Calculations on InBPAs [R3m] (at 2.5 GPa) with optB88-vdW yield a calculated band gap of 0.0 eV.
Calculations on ScCu2InO4 (scandium copper indium oxide) [C2/m] with MACE-MPA-0 (machine-learned potential) (remark: without LO-TO splitting) yield a top optical phonon of 635 cm⁻¹.
Calculations on Ir with DFT (r2SCAN) yield a density of states within about 0.2 eV of the Fermi level of 0.843 states/eV per atom and a mean Fermi velocity of 8.437 10⁵ m/s.
Calculations on SnSi4Ge5 [I-4] (+2% uniaxial strain along [100], other dimensions held) with DFT (r2SCAN) yield a mean distance to the nearest neighbour of 2.437 Å, a shortest distance from Sn to its first shell of neighbours of 2.627 Å and a longest distance from Sn to its first shell of neighbours of 2.637 Å.
Calculations on W5MoN6 [P-6m2] (+1% biaxial strain in the (0001) plane) with DFT (PBE) yield a density of states within about 0.4 eV of the Fermi level of 0.553 states/eV per atom, an energy relative to the unstrained cell of 3.976 meV/atom and a mean in-plane stress, positive in tension of 6.311 GPa.
With DFT-LDA, we obtain for Ta2Cr3NbC6 (tantalum chromium niobium carbide) [Pmmm] a density of states within about 0.4 eV of the Fermi level of 0.692 states/eV per atom, a spin polarisation near the Fermi level of 35.86 % and a largest spin moment on one atom of 1.613 μB.
Calculations on Si2GeO6 [C2] (+2.4% biaxial strain in the (001) plane) with DFT (PBEsol) yield a mean electron mass of 0.53 electron masses.
Calculations on FePdNi intermetallic [Imm2] with DFT-LDA yield a net moment of 1.2 μB per atom.
With PET-OMat-S (machine-learned potential), we obtain for VFeO3 (vanadium iron oxide) [R3] a bulk modulus of 181 GPa.
With DFT (r2SCAN), we obtain for Nb2CoNi intermetallic [Pmmm] a calculated band gap of 0.0 eV.
Calculations on ordered Ta0.5Nb0.5P [P-6] with PET-OMat-S (machine-learned potential) (remark: without LO-TO splitting) yield a top optical phonon of 400 cm⁻¹.
With DFT-LDA, we obtain for Mn2ZnS3 (manganese zinc sulfide) [Immm] (remark: not the ground state) a net moment of 1.3 μB per atom.
Calculations on ordered PbHf0.5Ti0.5O3 [P4/mmm] with DFT (PBEsol) (remark: doubtful) yield a volume of 13 Å³ per atom.
Calculations on a nanosheet of TiSe2 (titanium selenide) with DFT (PBEsol) yield a work function of 5.3 eV.
With DFT (r2SCAN), we obtain for HfTaSi2 (hafnium tantalum silicide) [Pmmm] a density of states within about 0.2 eV of the Fermi level of 0.460 states/eV per atom and a mean Fermi velocity of 6.293 10⁵ m/s.
With DFT (PBE), we obtain for Sr2TiTaO6 (strontium titanium tantalum oxide) [P4/mmm] (sheared by +0.75% between the [110] and [001] axes) a density of states within about 0.2 eV of the Fermi level of 0.221 states/eV per atom, an energy relative to the unstrained cell of 0.185 meV/atom and a shear stress of 0.614 GPa.